Relaxed structures from a DFT study of gaseous La(iPr-fmd)3; name: tris(N,N'-diisopropylformamidinato)lanthanum

They can include metastable forms and fragments. An ion may have rearranged or come apart. Learned potentials proposed many of the starting structures.

The neutral form of La(iPr-fmd)3 (21 C, 45 H, 1 La and 6 N atoms, singlet), relaxed in ωB97X-D3(BJ):
73
pbc="F F F"
La 0.001 -0.001 0.001
C -1.894 0.563 3.817
C -2.262 -0.682 3.008
C -3.636 -0.526 2.349
N -1.249 -0.921 1.995
C -0.788 -2.142 1.805
N 0.033 -2.397 0.804
C 0.645 -3.709 0.688
C 2.102 -3.652 1.159
C 0.552 -4.192 -0.759
H -2.639 0.768 4.602
H -0.908 0.442 4.292
H -1.848 1.442 3.153
H -2.305 -1.548 3.7
H -4.423 -0.321 3.094
H -3.613 0.309 1.629
H -3.909 -1.439 1.797
H -1.092 -2.962 2.492
H 0.1 -4.429 1.333
H 2.661 -2.916 0.556
H 2.599 -4.631 1.061
H 2.158 -3.336 2.212
H 1.091 -3.496 -1.424
H -0.497 -4.237 -1.09
H 1.001 -5.191 -0.88
C -0.917 -1.62 -3.871
C -2.042 -0.935 -3.095
C -3.001 -1.964 -2.488
N -1.475 -0.104 -2.047
C -1.934 1.119 -1.86
N -1.523 1.835 -0.832
C -1.919 3.227 -0.717
C -0.762 4.139 -1.137
C -2.358 3.519 0.719
H -1.314 -2.253 -4.682
H -0.331 -2.264 -3.194
H -0.235 -0.876 -4.31
H -2.616 -0.299 -3.8
H -3.43 -2.624 -3.259
H -2.463 -2.588 -1.755
H -3.827 -1.462 -1.96
H -2.672 1.548 -2.573
H -2.779 3.424 -1.391
H 0.119 3.939 -0.504
H -1.027 5.205 -1.038
H -0.476 3.947 -2.183
H -3.193 2.865 1.013
H -1.52 3.336 1.412
H -2.675 4.567 0.838
C 1.439 3.041 2.679
C 2.409 1.939 2.253
C 2.609 0.915 3.375
N 1.905 1.28 1.061
C 2.722 1.025 0.057
N 2.311 0.311 -0.973
C 3.168 0.161 -2.135
C 2.688 1.079 -3.264
C 3.177 -1.302 -2.58
H 1.798 3.569 3.577
H 1.304 3.777 1.871
H 0.453 2.605 2.913
H 3.391 2.405 2.03
H 3.335 0.144 3.073
H 1.653 0.41 3.593
H 2.97 1.391 4.301
H 3.764 1.416 0.08
H 4.206 0.451 -1.869
H 2.718 2.133 -2.947
H 1.645 0.834 -3.525
H 3.308 0.969 -4.169
H 3.827 -1.453 -3.457
H 2.157 -1.618 -2.855
H 3.529 -1.956 -1.767

The cation of La(iPr-fmd)3 (21 C, 45 H, 1 La and 6 N atoms, charge +1, doublet), relaxed in ωB97X-D3(BJ):
73
pbc="F F F"
La 0.05 0.121 -0.092
C -2.154 0.527 3.564
C -2.503 -0.728 2.761
C -3.726 -0.507 1.861
N -1.385 -1.03 1.886
C -0.817 -2.224 1.871
N 0.141 -2.362 0.971
C 0.918 -3.583 0.864
C 2.359 -3.233 1.258
C 0.827 -4.08 -0.58
H -2.984 0.781 4.239
H -1.249 0.375 4.172
H -1.989 1.381 2.888
H -2.691 -1.574 3.446
H -4.595 -0.237 2.48
H -3.531 0.311 1.149
H -3.973 -1.415 1.291
H -1.119 -3.038 2.553
H 0.518 -4.35 1.552
H 2.75 -2.441 0.599
H 2.996 -4.123 1.157
H 2.414 -2.88 2.298
H 1.245 -3.33 -1.27
H -0.215 -4.286 -0.869
H 1.406 -5.008 -0.692
C -1.145 -1.654 -3.675
C -2.282 -1.006 -2.884
C -3.218 -2.058 -2.287
N -1.724 -0.183 -1.819
C -2.058 1.091 -1.725
N -1.576 1.832 -0.736
C -1.801 3.274 -0.729
C -0.532 3.997 -1.188
C -2.221 3.716 0.672
H -1.53 -2.291 -4.486
H -0.533 -2.291 -3.011
H -0.488 -0.89 -4.119
H -2.868 -0.368 -3.574
H -3.652 -2.7 -3.069
H -2.664 -2.702 -1.583
H -4.043 -1.579 -1.735
H -2.723 1.551 -2.485
H -2.618 3.517 -1.435
H 0.31 3.752 -0.516
H -0.662 5.091 -1.178
H -0.254 3.693 -2.209
H -3.135 3.191 0.991
H -1.421 3.492 1.399
H -2.414 4.799 0.709
C 1.557 2.779 2.732
C 2.534 1.671 2.339
C 2.74 0.674 3.481
N 2.029 0.974 1.163
C 2.781 0.867 0.083
N 2.331 0.206 -0.975
C 3.083 0.233 -2.225
C 2.421 1.205 -3.205
C 3.16 -1.179 -2.803
H 1.903 3.324 3.624
H 1.434 3.505 1.913
H 0.567 2.349 2.965
H 3.511 2.135 2.1
H 3.458 -0.109 3.192
H 1.783 0.186 3.734
H 3.119 1.174 4.387
H 3.781 1.346 0.05
H 4.112 0.587 -2.022
H 2.398 2.226 -2.791
H 1.381 0.893 -3.406
H 2.955 1.237 -4.168
H 3.736 -1.197 -3.741
H 2.146 -1.556 -3.025
H 3.638 -1.869 -2.091
